compound	space group	case	method	remark	result
Y3Sc4N7	Imm2	silicon at the nitrogen position (site 3 of 7), substituted fraction x = 1/14	DD-PBE0	doubtful: the moment doesn't fit the electron count, so bands are partly filled on this k-mesh	calculated gap between filled and empty levels 0.000 eV; net spin moment of the cell 0.748 μB; largest spin moment on one atom 0.135 μB
CoNiCu2	R3m	-	EAM (force field)	-	lowest optical phonon at the zone centre (negative if imaginary) 85.46 cm⁻¹